Simulation summary

1. RbHI<sub>2</sub> [I4/mcm]: MACE-MPA-0 (machine-learned potential) cell volume per atom 39.6 Å³/atom
2. B2NP [Pmn21], -2.25% uniaxial strain along [010], other dimensions held: r2SCAN0 calculated energy gap 2.16 eV
3. CsNa2Bi [Pmmn], -1.5% uniaxial strain along [010], other dimensions held: MACE-MPA-0 (machine-learned potential) frequency of the lowest Γ-point optical mode (negative values denote imaginary frequencies) 38.09 cm-1
4. Ga2Al2PSb3 [Cm]: PET-OMat-S (machine-learned potential) incompressibility 52 GPa
5. Ba<sub>2</sub>ZrS<sub>2</sub>Te<sub>2</sub> [I4/mmm]: r2SCAN (remark: doubtful: the gap is so narrow that the bands may be inverted) directionally averaged hole effective mass (harmonic mean) 0.336 m_0
6. Sc<sub>3</sub>GaAl<sub>2</sub>N<sub>6</sub> [P3m1]: PBEsol formation energy per atom -1.39 eV atom⁻¹
7. silicon arsenide (SiAs) [I4mm]: HSE06 (remark: without LO-TO splitting) ω<sub>max</sub>(Γ) 356 cm-1
8. FrRbLuInI<sub>6</sub> [F-43m]: r2SCAN density 4.573 g/cm^3, mean distance to the closest neighbouring atom 3.295 Å, unit cell dimension a 12.55 Å, average nearest-neighbor distance around Fr (CN = 12) 4.439 Å, average nearest-neighbor distance around Rb (CN = 12) 4.439 Å
9. BaInGa<sub>3</sub> [I-4m2], (001) plane strained biaxially by +3%: HSE06 cell volume per atom 25.5 Å³/atom
10. CuIn3Sb2S2 [P-4m2]: PBEsol frequency of the lowest Γ-point optical mode (negative values denote imaginary frequencies) 26.27 cm-1
11. Ca<sub>2</sub>BiBr [R-3m]: optB88-vdW frequency of the lowest Γ-point optical mode (negative values denote imaginary frequencies) 46.87 cm-1
12. LaBrI<sub>2</sub> [P2<sub>1</sub>/m]: PBEsol cell volume per atom 35.0 Å³/atom
13. AgCuTl<sub>2</sub>Se<sub>4</sub> [I-42m]: r2SCAN formation energy per atom -0.28 eV atom⁻¹
14. BaNi<sub>2</sub>Ge<sub>2</sub>O<sub>7</sub> [I4/mmm]: PBEsol+DMFT (remark: not the ground state) largest paramagnetic-state d-shell local moment at long times 1.869 Bohr magnetons, largest instantaneous d-shell magnetic moment 1.904 Bohr magnetons
15. B1 yttrium mononitride: M08-HX calculated energy gap 3.39 eV [measured: band gap = 1.5 eV]
16. Sc4SiSe3 [I4/mmm]: r2SCAN-L cell volume per atom 20.4 Å³/atom
17. copper(I) hexafluorophosphate (CuPF<sub>6</sub>) [Fm-3m]: LDA cell volume per atom 13.0 Å³/atom
18. niobium-germanium (Nb<sub>3</sub>Ge) [Pm-3m]: HSE06 average DOS within approximately ±0.2 eV of the Fermi level 0.881 states/eV per atom, average band velocity magnitude at E<sub>F</sub> 3.707 10⁵ m/s
19. LiAgLuBiTe4 [P2/m]: r2SCAN formation energy per atom -0.80 eV atom⁻¹
20. 1T-hafnium disulphide, under uniaxial strain of +3% in the [1-100] direction: DSH calculated direct gap E<sub>g</sub>,dir 2.687 eV
21. Mg7Se2Te5 [R3m]: PET-MAD-S 1.6 (machine-learned potential) cell volume per atom 31.5 Å³/atom
22. Na<sub>2</sub>MgZrTe<sub>4</sub> [P2/m]: SevenNet-l3i5 (machine-learned potential) incompressibility 31 GPa
23. 8H-silicon carbide [P6<sub>3</sub>mc], under uniaxial strain of +3% in the [0001] direction: GFN1-xTB (tight binding) strain energy per atom 12.79 meV/atom, applied uniaxial stress (σ > 0 for tension) 11.98 GPa
24. Hf2TiCoV4Ge4 [Amm2], at 5 GPa: PBEsol (remark: without LO-TO splitting) ω<sub>max</sub>(Γ) 355 cm-1
25. Mo6IrAl [P4/mmm]: PET-MAD-S 1.6 (machine-learned potential) C44 93.31 GPa, Poisson's ratio from the Hill-averaged bulk and shear moduli 0.346, longitudinal wave speed c<sub>L</sub> in a polycrystal 5.221 km/s, speed of sound (shear waves, polycrystal) 2.532 km/s, Debye temperature from elastic constants 341.9 K
26. CuAl2-type diiron boride, 8 GPa: MACE-MPA-0 (machine-learned potential) frequency of the lowest Γ-point optical mode (negative values denote imaginary frequencies) 87.44 cm-1
27. CaCdAg<sub>4</sub>S<sub>4</sub> [C2/m]: PBEsol Hill-averaged shear modulus G<sub>H</sub> 20.59 GPa, isotropic Young's modulus in the Voigt–Reuss–Hill (VRH) scheme 56.61 GPa, Poisson's ratio from the Hill-averaged bulk and shear moduli 0.375, longitudinal wave speed c<sub>L</sub> in a polycrystal 4.121 km/s, speed of sound (shear waves, polycrystal) 1.844 km/s, Debye temperature from elastic constants 230.0 K
28. InAlSTe [Pm], (001) plane strained biaxially by -0.5%: PBEsol frequency of the lowest Γ-point optical mode (negative values denote imaginary frequencies) 37.80 cm-1, one-third of the trace of the high-frequency dielectric tensor 13.68, mean long-wavelength refractive index 3.698
29. MgAu<sub>2</sub>ZnSn [P3m1]: PET-MAD-S 1.6 (machine-learned potential) incompressibility 72 GPa
30. beta-CoGa, under uniaxial strain of +2% in the [001] direction: PBEsol (remark: without LO-TO splitting) ω<sub>max</sub>(Γ) 246 cm-1
31. ordered Ba<sub>0.8</sub>Ca<sub>0.2</sub>S [R-3m]: r2SCAN cell volume per atom 31.0 Å³/atom
32. MgFePt<sub>2</sub> [P4/mmm], (001) plane strained biaxially by +1%: rVV10 calculated energy gap 0.00 eV